Simulation summary

Within r²SCAN+rVV10, SiH3 adsorbed on clean Ge(100)-(2×2), primitive cell, buckled dimers (coverage 0.78 per nm², intact) is found to have a shortest Si-Ge bond length between adsorbate and surface of 2.38 Å and a maximum adsorption-induced Si–H bond length change of 0.005 Å.